| Compound | Case | Functional | Remark | Relaxation volume (charge +1, Fermi level at the valence band top) [Å³] | Relaxation volume (charge +1, Fermi level at the conduction band bottom) [Å³] | Slope of the formation energy with tensile biaxial strain in the (001) plane (charge +1, Fermi level at the valence band top) [meV/%] | Slope of the formation energy with tensile strain under uniaxial stress along [100] (charge +1, Fermi level at the valence band top, minimum over orientations) [meV/%] | Slope of the formation energy with tensile strain under uniaxial stress along [100] (charge +1, Fermi level at the valence band top, maximum over orientations) [meV/%] |
|---|---|---|---|---|---|---|---|---|
| alpha-GaN | Re(Ga) defect, ground-state configuration in each charge state | HSEsol | not checked against measurements | 4.0 | 9.9 | -150 | -60 | -45 |